Crystal & System & Theory & Remark & Theoretical ε̄ − E$_V$ of the second-lowest in-gap impurity band [eV] & Theoretical E − E$_V$ at the bottom of the second-lowest in-gap impurity band [eV] & Theoretical top of the second-lowest impurity band in the gap above the valence band edge [eV] & Filling of the second-lowest impurity band in the gap [%] & Second-lowest in-gap impurity-band weight on Se [%] & Share of the second-lowest impurity band in the gap residing on Se's neighboring atoms [%] \\
\hline
β-Ga2O3 (C2/m) with Se on 5.56% of the O sites (3.2×10²¹ cm⁻³) & periodic array of neutral dopants, site beside 3 Ga (1 of them tetrahedral), at the undoped r2SCAN lattice, no spin-orbit coupling & HSE06 on r²SCAN geometries & not checked against measurements; the valence band edge is ill-defined & 0.94 & 0.69 & 1.14 & 100 & 39 & 12 \\